With HSE06 on r²SCAN geometries, we obtain for an O atom (bonded to 2 In, 1 Ga and 1 Zn at 1.91 to 2.60 Å) in InGaZnO4 in the amorphous phase (undefected host, quenched structure no. 7) (remark: such values missed their lab check; a learned potential made the glass) a quadrupole coupling C_Q of ¹⁷O of -2.00 MHz.